Simulation summary

| Compound | System | Theory | Remark | Theoretical HOMO–LUMO gap of the thin slab before the step, including surface states [eV] | Vacuum-aligned HOMO level of the starting slab [eV] | E$_{LUMO}$ (slab, before reaction, vs. vacuum) [eV] | Theoretical E$_{LUMO}$ − E$_{HOMO}$ of the reacted thin slab (surface states counted, any gas product removed) [eV] | Slab HOMO energy vs. vacuum after reaction, with any gas-phase product removed [eV] | Slab LUMO energy vs. vacuum after reaction, with any gas-phase product removed [eV] |
|---|---|---|---|---|---|---|---|---|---|
| amorphous SiO$_2$ surface bearing 4.1 OH per square nanometer | etch step (*O)SiF3 + HCOOH(g) → *OH + SiF3(OCHO)(g) (HCOOH breaking the last Si-O back bond; once the site has reacted with 2 HF), at the Si that starts bonded to F at 1.56, F at 1.57, F at 1.57 and O at 1.60 Å, whose 1.60 Å bond breaks, 1.45 nm² cell | HSE06-D3(BJ)//r2SCAN+rVV10 | one patch of a glass that a learned potential made; one site of one small amorphous model; the surface is metastable, as it has a lower form | 7.52 | -9.15 | -1.62 | 7.49 | -9.04 | -1.55 |
| Si(100)-(2×1), with one H on each dimer atom | etch step (*Si)2(*SiH)SiI + HI(g) → (*Si)2SiI2 + *SiH2 (HI breaking the Si-Si dimer bond), 1.18 nm² cell | HSE06-D3(BJ)//r2SCAN+rVV10 | its k-points omit Γ, so the gap may be too wide | 2.11 | -5.70 | -3.59 | 2.17 | -5.60 | -3.43 |